DFT results

RPBE predicts that a dangling bond of N3≡Si• type near the Si$_{3}$N$_{4}$ interface with both polar faces of Al$_{0.25}$Ga$_{0.75}$N (1.0 Å into the amorphous Si3N4 from interface 2, the N face, (000-1), of Al0.25Ga0.75N against Si3N4, total charge 0, reaction: Si-H + NH3 → Si-NH2 + H2) (remark: one path at one site in one model; not checked against measurements) has a relative energy of the initial configuration (zero: neutral passivated defect alone + gaseous NH$_{3}$) of 1.19 eV, a transition-state energy relative to the isolated neutral passivated site and gas-phase NH$_{3}$ of 3.00 eV and an E$_{final}$ − [E(isolated neutral passivated site) + E(NH$_{3}$, gas)] of 1.82 eV.
r2SCAN+rVV10 gives near-interface trivalent germanium (two Ge back bonds, one O back bond), GeO$_{2}$ on Ge(001) (0.9 Å into the Ge from interface 1, total charge 0, reaction: Ge-H + NH3 → Ge-NH2 + H2) (remark: one path at one site in one model; the bonds that change differ from those named; an end point may not be fully relaxed; may include a change elsewhere in the stack; the path dips below its start; not checked against measurements) a relative energy of the initial configuration (zero: neutral passivated defect alone + gaseous NH$_{3}$) of 0.21 eV.
RPBE predicts that an unsaturated bond on a Ga atom bonded to three N atoms, close to the interface of Al$_{2}$O$_{3}$ on Al$_{0.25}$Ga$_{0.75}$N(0001) (0.9 Å into the Al0.25Ga0.75N from interface 1, the Ga face, (0001), of Al0.25Ga0.75N against Al2O3, total charge 0, reaction: Ga-H + NH3 → Ga-NH2 + H2) (remark: one path at one site in one model; an end point may not be fully relaxed; not checked against measurements) has a relative energy of the initial configuration (zero: neutral passivated defect alone + gaseous NH$_{3}$) of 2.01 eV, a transition-state energy relative to the isolated neutral passivated site and gas-phase NH$_{3}$ of 2.91 eV and an E$_{final}$ − [E(isolated neutral passivated site) + E(NH$_{3}$, gas)] of 2.16 eV.